First-principles data

r²SCAN+rVV10 run on 3-layer stack of BN in Ab Bc Ab stacking, stacking read from the bottom up, capitals denote anions, perpendicular displacement field D/ε0, positive from bottom to top, ions clamped (remark: not checked against measurements) finished: computed band gap at -1 V/nm = 4.848 eV, computed band gap at -0.4 V/nm = 4.933 eV, computed band gap at 0 V/nm = 4.978 eV, computed band gap at 0.4 V/nm = 4.933 eV, computed band gap at 1 V/nm = 4.848 eV